rMS-RPBEl run on tetragonal TaNbMo2 (space group P4/mmm) (remark: doubtful: it includes the strain energy of another functional's geometry) finished: E_f = -0.16 eV per atom
HSE06 run on orthorhombic BaSr3Si6 (space group Amm2) (remark: doubtful: it includes the strain energy of another functional's geometry) finished: E_f = -0.39 eV per atom
PBEsol run on tetragonal Ag3CuZn12 (space group P4/mmm), Cd(Zn) defect (site 2 of 5), 8.33% Cd finished: DOS within ~0.4 eV of E_F = 0.268 states/eV per atom
PBEsol run on tetragonal BeZnSi2P4 (space group I-4), Cu(Zn) defect, 1 in 4 finished: substitutional energy = 0.86 eV
OFR2 run on Ti4NiC2 (space group Cmcm) finished: DOS within ~0.4 eV of E_F = 0.582 states/eV per atom
HISS run on cubic ZrNi4In (space group F-43m), Au(Ni) defect, 1 in 16 finished: DOS within ~0.4 eV of E_F = 0.553 states/eV per atom
HSE06 run on MgZrSb, (100)-oriented film, about 11 Å thick (on the ordered crystal's own axes), with In for the outermost Mg finished: DOS within ~0.2 eV of E_F = 0.403 states/eV per atom
TM run on tetragonal Cs2CdGeTe4 (space group I-42m) finished: electron band mass = 0.46 m₀